DFT results

Ta$_2$WSi$_3$C$_6$ [P3m1] by DFT-r2SCAN (remark: doubtful: two programs disagree under PBEsol) => optical constant k at λ = 589 nm 1.763
Pb$_3$CdSe$_4$ [I4/mmm] by DFT (LDA) (remark: doubtful) => optical constant k at λ = 589 nm 3.204
Ca$_3$Ga$_3$Sn$_2$VO$_{14}$ [P321] by DFT-HSE06 (remark: doubtful) => optical constant k at λ = 589 nm 0.000
ordered Cd$_{0.2}$Hg$_{0.6}$Mg$_{0.2}$Se [Imm2], at 1.5 gigapascals by B3LYP (remark: doubtful) => optical constant k at λ = 589 nm 0.500
ordered Tl$_2$Cd$_{0.5}$Hg$_{0.5}$SiS$_4$ [P$\bar{4}$2m] by GW (G0W0@r²SCAN) (remark: doubtful) => optical constant k at λ = 589 nm 0.000
ZrTa$_2$Ti$_3$Ge$_2$Si [Amm2] by DFT-r2SCAN (remark: doubtful: two programs disagree under PBEsol) => optical constant k at λ = 589 nm 3.838
GeAsS3 [C2/m], on the lattice of SiAsS3 by r²SCAN+rVV10 (remark: doubtful) => optical constant k at λ = 589 nm 0.187
Ag$_3$CuS$_2$ [I4$_1$/a], (001) in-plane biaxial strain of +1.6%, no out-of-plane cell relaxation by DD-r²SCANH (remark: doubtful) => optical constant k at λ = 589 nm 0.096
In$_3$PAsSb [Pm], uniaxial strain ∥ [100]: -2.4% by B1WC (remark: doubtful) => optical constant k at λ = 589 nm 0.639
TaMo2Si2C5 [P3m1] by DFT-PBEsol (remark: doubtful: two programs disagree under PBEsol) => optical constant k at λ = 589 nm 2.079
ordered Cd$_{0.75}$Hg$_{0.25}$S$_{0.75}$Se$_{0.25}$ [P4/mmm] by DFT (LDA) (remark: doubtful) => optical constant k at λ = 589 nm 0.281
CuSnAgIn [Pmm2] by DFT-r2SCAN => optical constant k at λ = 589 nm 5.134, refractive index at a wavelength of 193 nm 0.661, optical constant k at λ = 193 nm 1.847
PbS [Cmcm], at 4 GPa by RS-DDH (remark: doubtful) => optical constant k at λ = 589 nm 0.639
ordered HfV$_3$Si$_{0.5}$Ge$_{1.5}$ [C2] by r²SCAN+rVV10 (remark: doubtful) => optical constant k at λ = 589 nm 3.279
SnS$_2$ [P$\bar{6}$m2] by HSE06+D3(BJ) (remark: doubtful) => optical constant k at λ = 589 nm 0.201
TaAs [Pnma] by DFT-r2SCAN (remark: doubtful: two programs disagree under PBEsol) => optical constant k at λ = 589 nm 2.415